compound; space group; case; method; remark; result
Dy2CF2; P-3m1; -; HSE; 4f levels left out; "calculated least direct gap 2.05 eV; calculated band gap with spin-orbit coupling 1.88 eV"
tetragonal Mg2SnGeP4; I-4; temperature: 900, carriers: electrons, doping: 19; r²SCAN; -; "polar phonon's effective energy 45 meV; longitudinal modulus, as AMSET was given it 111 GPa"